{"compound": "α-aluminium oxide", "space_group": "R-3c, #167", "system": "C_O defect, charge +3, C1 symmetry", "method": "HSE06 at r²SCAN's lattice", "mean C–O distance (defect C to 2 O neighbours) [Å]": 1.417}
{"compound": "H-terminated Si(100)-(2×1) (one H per dimer atom)", "system": "surface Si atom (bonded to H and 2 Si, and to Ge of the adsorbate; level with the adsorbate-free surface's top heavy atom) beside reacted GeCl4 (split into Cl3Ge (on Si) and Cl (on Si)), coverage 0.85 per nm²", "method": "PBEsol ΔSCF on r²SCAN+rVV10 geometries", "remark": "its lab check passed, but had no case like this; other products may be lower", "Si 2p3/2 core-level binding energy (CLBE, from the surface's pre-adsorption vacuum level, aligned to one measured peak) [eV]": 104.45, "ΔEB(Si 2p3/2) relative to the substrate line [eV]": 0.46}
{"compound": "Cl/NH-terminated β-Si3N4(0001) (6.0 Cl/nm², 6.0 NH/nm²)", "system": "etch step (*N)2(*NH)SiCl + HCl(g) → (*N)2SiCl2···*NH2 (HCl adding across the Si-N back bond (to *NH)), 1.50 nm² cell", "method": "r²SCAN+rVV10", "final-state length of the newly formed Si–Cl bond [Å]": 2.28, "final-state length of the newly formed N–H bond [Å]": 1.03}
{"compound": "anatase cell of 16 TiO2 units with 2 Sc and 1 W occupying Ti positions", "system": "lowest arrangement found, stress-free, space group P-4m2, the ideal anatase cell's axes a ≤ b", "method": "PBEsol on r²SCAN+rVV10 geometries", "remark": "not checked against measurements; functionals give different space groups", "a-axis Born effective charge averaged over the Ti atoms [e]": 6.46, "average Born effective charge of Ti along the b axis [e]": 6.46, "mean cc component of the Born effective charge tensor of Ti [e]": 5.46, "a-axis Born effective charge averaged over the Sc atoms [e]": 4.64, "average Born effective charge of Sc along the b axis [e]": 4.64, "mean cc component of the Born effective charge tensor of Sc [e]": 4.36}
{"compound": "isolated neutral Ge–Sr atom pair", "system": "lowest electronic state found, relative to the separate atoms", "method": "scalar-relativistic Hartree-Fock", "remark": "not checked against measurements", "interatomic potential at 2.2 Å [eV]": 2.267, "interatomic potential at 2.4 Å [eV]": 0.377, "interatomic potential at 2.6 Å [eV]": -0.640}
{"compound": "gaseous MoMe3", "system": "name: trimethylmolybdenum", "method": "ωB97M-V//ωB97X-D3(BJ)", "remark": "not checked against measurements; spin-contaminated", "vertical electron affinity [eV]": 0.15}
{"compound": "Ta_Mo in free-standing monolayer 2H-MoTe2", "method": "HSE", "remark": "such sites, shapes and spins missed their lab check", "total magnetic moment (spin only) in charge state +1 [Bohr magnetons]": 0.0, "shortest Ta–Te interatomic distance at charge +1 [Å]": 2.72, "Bader charge of Ta for the defect in charge state +1 [e]": 1.31, "total magnetic moment (spin only) in charge state 0 [Bohr magnetons]": 1, "shortest Ta–Te interatomic distance at charge 0 [Å]": 2.74, "Bader charge of Ta for the defect in charge state 0 [e]": 1.33}
{"compound": "single Ru adatom on Mo(110) with 0.25 ML Zr substituted into the top layer", "method": "RPBE", "remark": "not checked against measurements; the added element's arrangement is assumed", "lowest hopping diffusion barrier [eV]": 1.385}
{"compound": "rutile germanium oxide", "space_group": "P42/mnm, #136", "system": "N_O–V_O, charge +2, spin 1/2, about C2v symmetry, nucleus: O with 3 Ge at 1.76 to 1.90 Å, 2.99 Å from the atom with the most spin, mean of 2 alike", "method": "r²SCAN on HSE06 geometries", "remark": "in a test radical the isotropic part was over 25% off the all-electron value", "isotropic hyperfine interaction with the oxygen-17 nucleus [MHz]": 1.06, "anisotropic ¹⁷O hyperfine coupling constant b (A∥ = a + 2b) [MHz]": -0.12}
{"compound": "the first transition state in the aqueous cleavage of the Ga-P bond of Ga(OH)2(H2O)-PH2 (a cluster model of GaP) by acid hydrolysis with H3O⁺", "system": "6 further explicit waters, etchant at 1 mol/L, hydrolysis; at this point: 2 H transfers", "method": "B3LYP-D4/C-PCM", "Ga–P distance to the leaving group [Å]": 2.352, "unsigned wavenumber of the imaginary mode [cm-1]": 1110}
{"compound": "dissociation of adsorbed Ta(CH3O)2 into adsorbed Ta(CH3O) and CH3O on the Al-terminated Al3Ta(110) surface", "method": "harmonic transition-state theory on rev-vdW-DF2", "remark": "this method missed its lab check on barriers; the saddle has no imaginary mode on a rigid slab; an earlier saddle may be higher", "log10 of the forward rate constant in s⁻¹ at 200 °C": 5.5, "log10 of the forward rate constant in s⁻¹ at 300 °C": 6.7, "log10 of the forward rate constant in s⁻¹ at 400 °C": 7.6, "log10 of the backward rate constant in site⁻¹ s⁻¹ at 300 °C and unit coverages": 8.6}
{"compound": "amorphous oxide of Ga and Zn in the atomic ratio 5:1", "system": "O atom (bonded to 3 Ga; 2.54 Å from the defect) at an O vacancy holding one H (charge -1; as H on metal; the missing O was bonded to 2 Ga and 1 Zn; nearest metals Ga at 1.2 Å, Ga at 1.8 Å, Zn at 2.5 Å, Ga at 3.3 Å and Ga at 3.3 Å)", "method": "r²SCAN", "remark": "not checked against measurements; a learned potential made the glass; metals trap two of the electrons, and in HSE06 such forms are almost never as stable as charge +1; without the cell's charged background, about 0.2 eV higher per unit of positive charge; with the core hole its sign may differ", "initial-state O 1s core-level shift (CLS) from the mean O binding energy in the defect-free film [eV]": 0.20, "initial-state contribution to the O 1s binding energy shift, referenced to the same atom with no defect present [eV]": -0.37}
{"compound": "amorphous oxide of Ga and Zn in the atomic ratio 1:1", "system": "Zn atom (bonded to 4 O; 2.97 Å from the defect) at interstitial H (charge -1; as a hydroxyl; nearest metals Ga at 2.3 Å, Zn at 2.5 Å, Zn at 2.8 Å, Zn at 2.9 Å and Zn at 3.0 Å)", "method": "LAK on r²SCAN geometries", "remark": "such values missed their lab check; a learned potential made the glass; metals trap two of the electrons, and in HSE06 such forms are almost never as stable as charge +1; includes a lasting rearrangement of the glass", "⁶⁷Zn quadrupolar coupling constant C_Q [MHz]": 18.3}
{"compound": "self-localized holes in the peroxide configuration (q = +2) in an amorphous In-Ga-O network with 3 In to every 1 Ga", "system": "on atoms within a few Å of an O site at the top of the valence band, originally bonded to Ga at 1.81 Å, In at 2.08 Å, In at 2.09 Å, Fermi level at the conduction band minimum, against the perfect film", "method": "r²SCAN", "remark": "a learned potential made the glass; not checked against measurements, and a related check on crystals missed; one site in one model", "defect formation energy, q = +2 [eV]": 2.40}
{"compound": "4H-SiC", "space_group": "P63mc", "system": "Ni on Si's site, 4H polytype, charge -2, spin 1, on the hexagonal site of Si, about C3v symmetry, nucleus: Si with 4 C at 1.83 to 1.91 Å, 3.06 Å from the atom with the most spin, mean of 6 alike", "method": "HSE", "remark": "the isotropic part lacks core polarization", "²⁹Si a_iso [MHz]": -0.47, "²⁹Si anisotropic HFCC A_aniso (A∥ = A_iso + 2A_aniso) [MHz]": 0.30}
{"compound": "amorphous oxide of Ga and Zn in the atomic ratio 1:2", "system": "O atom (bonded to 1 Ga and 3 Zn; 3.25 Å from the defect) at interstitial H (charge -1; as a hydroxyl; nearest metals Ga at 2.4 Å, Zn at 2.5 Å, Zn at 2.5 Å, Zn at 2.6 Å and Zn at 3.0 Å)", "method": "HSE06 on r²SCAN geometries", "remark": "such values missed their lab check; a learned potential made the glass; it may ionize in a larger cell; metals trap two of the electrons, and in HSE06 such forms are almost never as stable as charge +1", "electric quadrupole coupling constant C_Q of the O-17 nucleus [MHz]": 2.08}